crystal; system; theory; remark; ε∞ along a; ε∞ (E ∥ b); high-frequency relative permittivity parallel to the c axis
superlattice of alternating (001) layers of anatase TiO2 and GeO2; 2/1 cation-plane stacking, zero stress, C2/c, ideal anatase axes a ≤ b; PBEsol on r2SCAN+rVV10 geometries; this method missed its lab check; 5.82; 5.82; 5.64